Simulation summary

Formula & Symmetry & Case & Method & Remark & Result \\
\hline
CuCoCl₃Br & P1, no. 1 & - & GGA-PBEsol & - & density of states within about 0.4 eV of the Fermi level 0.663 states/eV per atom; shear modulus (Hill average) 5.30 GPa; Young's modulus (Hill average) 12.65 GPa; largest spin moment on one atom 2.506 μB; Poisson's ratio (Hill average) 0.193; longitudinal speed of sound in a polycrystal 2.030 km/s \\
LaRh₆Sn₄ & P6̄m2, no. 187 & Pt on the Rh site (12-fold site), on 1 of 18 sublattice sites & optB88-vdW & - & density of states within about 0.4 eV of the Fermi level 0.490 states/eV per atom \\
AgInSe2 & R-3m & - & HSE & - & density of states within about 0.4 eV of the Fermi level 0.148 states/eV per atom \\
Co₆Ni₇Cu & P3m1, no. 156 & Ag on the Ni site (site 6 of 7), 4.76% Ag substitution & GGA-PBEsol & - & density of states within about 0.4 eV of the Fermi level 1.129 states/eV per atom; spin polarisation near the Fermi level -62.70 %; net spin moment of the cell 41.33 μB; largest spin moment on one atom 1.732 μB \\
Au₄CuGa₂ & Pbam, no. 55 & - & BEEF-vdW & - & density of states within about 0.4 eV of the Fermi level 0.297 states/eV per atom \\
CrPd₄ & I4/m, no. 87 & - & r²SCAN & not the ground state & density of states within about 0.4 eV of the Fermi level 1.097 states/eV per atom; spin polarisation near the Fermi level 53.97 %; shear modulus (Hill average) 45.60 GPa; Young's modulus (Hill average) 125.5 GPa; elastic constant C11 219.8 GPa; elastic constant C12 136.1 GPa \\
Hf₂ZrTaS₈ & P2/m, no. 10 & La on the Hf site (site 1 of 2), on 1 of 4 sublattice sites & rev-vdW-DF2 & - & density of states within about 0.4 eV of the Fermi level 0.384 states/eV per atom \\
MgIrZn & C2/m & neutral Zn-on-Mg antisite, 36-atom cell & HSE & - & density of states within about 0.4 eV of the Fermi level 0.399 states/eV per atom \\